Calculated properties

strontium dioxide (SrO2) [Immm, no. 71] by HISS → calculated smallest direct gap 5.469 eV
Fe2PtPd [P2/m, no. 10] by PBEsol → electronic density of states near the Fermi level (within about 0.4 eV) 0.757 states/eV per atom, electron spin polarization in an energy window around E_F -41.51 %, maximum site-projected spin moment 2.927 μ_B